{"formula": "CsFe3V2O10", "sg": "R3", "xc": "r2SCAN+U", "maximum local magnetic moment [μB]": 3.85, "μ0M [T]": 0.00, "energy of the lowest non-ferromagnetic order relative to the ferromagnetic state [meV per magnetic atom]": -182}